Simulation summary

| Compound | Functional | Optical transition energy (median) [eV] |
|---|---|---|
| tetragonal cesium tin bromide | revM11 | 10.76 |